compound; symmetry; theory; energy of mixing from Ba4Se3Te and Ba4S3Te in the Pmmm structure [meV/atom]
Ba₄Se₂STe; No. 47; rev-vdW-DF2; -4.530